Computed values

Calculations on an In atom (bonded to 6 O at 2.04 to 2.48 Å) in indium gallium oxide (amorphous, 2 In per 1 Ga) (undefected host, quenched structure no. 8) with r2SCAN with semicore states (remark: such values missed their lab check, which had only other elements; a learned potential made the glass) yield a C_Q (e²qQ/h) of ¹¹⁵In of -187 MHz.
Calculations on an In atom (bonded to 5 O at 2.01 to 2.19 Å) in amorphous mixed oxide of indium, gallium and zinc in the atomic proportions 4:1:1 (undefected host, quenched structure no. 7) with LAK on r2SCAN geometries (remark: such values missed their lab check, which had only other elements; a learned potential made the glass) yield a C_Q (e²qQ/h) of ¹¹⁵In of 286 MHz.
Calculations on an In atom (bonded to 5 O at 2.08 to 2.19 Å) in indium zinc oxide (amorphous, 2 In per 1 Zn) (undefected host, quenched structure no. 3) with r2SCAN with semicore states (remark: such values missed their lab check, which had only other elements; a learned potential made the glass) yield a C_Q (e²qQ/h) of ¹¹⁵In of 146 MHz.
With HSE06 on r2SCAN geometries, we obtain for an In atom (bonded to 6 O; to 5 O without the defect; 2.67 Å from the defect) at an O vacancy holding two H (charge +2; as one H on metal and a hydroxyl; the missing O was bonded to 2 In and 2 Ga; nearest metals Ga at 2.0 Å, In at 2.3 Å, Ga at 2.3 Å, In at 3.0 Å and In at 3.3 Å) in indium gallium oxide (amorphous, 1 In per 1 Ga) (remark: such values missed their lab check, which had only other elements; a learned potential made the glass) a C_Q (e²qQ/h) of ¹¹⁵In of -366 MHz.
With LAK on r2SCAN geometries, we obtain for an In atom (bonded to 5 O; to 4 O without the defect; 3.12 Å from the defect) at interstitial H (charge -1; as H on metal; nearest metals Zn at 1.7 Å, In at 2.2 Å, In at 2.4 Å, Zn at 3.1 Å and In at 3.1 Å) in indium zinc oxide (amorphous, 5 In per 1 Zn) (remark: such values missed their lab check, which had only other elements; a learned potential made the glass; usually not the lowest form at this charge; includes a lasting rearrangement of the glass) a C_Q (e²qQ/h) of ¹¹⁵In of -54 MHz.
With LAK on r2SCAN geometries, we obtain for an In atom (with a share of the trapped electrons; neighbours O at 2.05, 2.20 and 2.29 Å; H at 1.79 Å; nearest metal In at 2.85 Å; 1.79 Å from the defect) at an O vacancy with one H 2.9 Å away (charge -1; as H on metal; the missing O was bonded to 3 In; the metals nearest to the vacant site are In at 1.9 Å, In at 1.9 Å, In at 2.0 Å, Zn at 2.9 Å and Ga at 3.5 Å) in amorphous phase of InGaZnO4 (3 K/ps quench) (remark: such values missed their lab check, which had only other elements; a learned potential made the glass; metals trap two of the electrons, and in HSE06 such forms are almost never as stable as charge +1; includes a lasting rearrangement of the glass) a C_Q (e²qQ/h) of ¹¹⁵In of 208 MHz and an electric field gradient asymmetry parameter of 0.63.
With r2SCAN with semicore states, we obtain for an In atom (bonded to 6 O at 2.10 to 2.58 Å) in amorphous mixed oxide of indium, gallium and zinc in the atomic proportions 2:1:3 (undefected host, quenched structure no. 6) (remark: such values missed their lab check, which had only other elements; a learned potential made the glass) a C_Q (e²qQ/h) of ¹¹⁵In of 206 MHz.
With LAK on r2SCAN geometries, we obtain for an In atom (bonded to 6 O at 2.10 to 2.40 Å) in amorphous mixed oxide of indium, gallium and zinc in the atomic proportions 5:1:3 (undefected host, quenched structure no. 5) (remark: such values missed their lab check, which had only other elements; a learned potential made the glass) a C_Q (e²qQ/h) of ¹¹⁵In of -84 MHz.
With DFT-r2SCAN, we obtain for an In atom (bonded to 5 O; 2.54 Å from the defect) at interstitial H (charge -1; as a hydroxyl; nearest metals In at 2.5 Å, In at 2.6 Å, In at 2.8 Å, In at 2.8 Å and In at 3.0 Å) in amorphous form of In2O3 (remark: such values missed their lab check, which had only other elements; a learned potential made the glass; it may ionize in a larger cell; metals trap two of the electrons, and in HSE06 such forms are almost never as stable as charge +1; includes a lasting rearrangement of the glass) a C_Q (e²qQ/h) of ¹¹⁵In of -231 MHz and an electric field gradient asymmetry parameter of 0.68.
Calculations on an In atom (bonded to 6 O at 2.15 to 2.21 Å) in indium gallium oxide (amorphous, 3 In per 1 Ga) (undefected host, quenched structure no. 8) with LAK on r2SCAN geometries (remark: such values missed their lab check, which had only other elements; a learned potential made the glass; the sign means little, as η is near 1) yield a C_Q (e²qQ/h) of ¹¹⁵In of -103 MHz.
With HSE06 on r2SCAN geometries, we obtain for an In atom (bonded to 5 O; 3.67 Å from the defect) at an O vacancy (charge 0; the missing O was bonded to 3 In and 1 Zn; nearest metals In at 1.9 Å, Zn at 1.9 Å, In at 2.1 Å, In at 3.2 Å and Zn at 3.5 Å) in amorphous mixed oxide of indium, gallium and zinc in the atomic proportions 3:2:1 (remark: such values missed their lab check, which had only other elements; a learned potential made the glass; it may ionize in a larger cell) a C_Q (e²qQ/h) of ¹¹⁵In of -109 MHz.
Calculations on an In atom (bonded to 5 O; 3.48 Å from the defect) at interstitial H (charge -1; as H on metal; nearest metals Ga at 1.6 Å, Ga at 1.8 Å, Ga at 2.9 Å, Ga at 3.1 Å and In at 3.2 Å) in indium gallium oxide (amorphous, 1 In per 2 Ga) with DFT-r2SCAN (remark: such values missed their lab check, which had only other elements; a learned potential made the glass; usually not the lowest form at this charge; includes a lasting rearrangement of the glass) yield a C_Q (e²qQ/h) of ¹¹⁵In of 62 MHz and an electric field gradient asymmetry parameter of 0.84.